First-principles data

[hybrid DFT (HSE06)] hexagonal boron nitride, uniaxial strain ∥ [1-100]: +1.5%, transverse dimensions constant: calculated energy gap = 5.42 eV; vs experimental value: unstrained BN (hexagonal, P63/mmc): band gap = 6.5 eV (approximate)
[DFT (r2SCAN)] CsAgAlF6 [C2, monoclinic], at the lattice parameters of RbAgAlF6: calculated energy gap = 0.00 eV
[GW (G0W0@r2SCAN)] seleninyl fluoride [Pca2_1, orthorhombic]: calculated energy gap = 7.02 eV
[hybrid DFT (HSE06)] LiCd2GaS4 [I-42m, tetragonal], +1.5% (001) biaxial strain: calculated energy gap = 3.07 eV
[HSEsol] YMnIr2Al [I-4m2, tetragonal] (remark: not the ground state): calculated energy gap = 0.00 eV
[HISS] MnGa [Pm-3m, cubic]: calculated energy gap = 0.00 eV
[hybrid DFT (HSE06)] AlNbO4 [I-4m2], +1% biaxial strain in the (001) plane: calculated energy gap = 3.05 eV
[QSGW] silicon diselenide [Ibam, orthorhombic], P = 6 GPa: calculated energy gap = 2.61 eV; vs experimental value: SiSe2 (phase not stated) at ambient pressure: band gap = 2.4 eV